{"formula": "Si dangling bond (backed by three C) with N in place of the Si near the interface of nitrided SiO2 on the polar faces of 4H-SiC", "case": "0.7 Å deep on the 4H-SiC side of interface 1, nitrided SiO2/Si-face 4H-SiC(0001)", "xc": "DFT-r2SCAN", "remark": "one site in one model; shallow levels aren't counted", "trap charge state in equilibrium with E_F at E_v of 4H-SiC [e]": 1, "thermodynamically stable charge state with the Fermi level at the 4H-SiC CBM [e]": -1}
{"formula": "silicon vacancy close to the interface between an Al2O3 overlayer and 4H-SiC(0001)", "case": "0.8 Å into 4H-SiC from interface 1, the Si face (0001) against Al2O3, site bonded to 3 C + 1 O", "xc": "DFT-r2SCAN", "remark": "one site in one model; shallow levels aren't counted; the defect moves or rebonds away from this site", "trap charge state in equilibrium with E_F at E_v of 4H-SiC [e]": 2, "thermodynamically stable charge state with the Fermi level at the 4H-SiC CBM [e]": -4}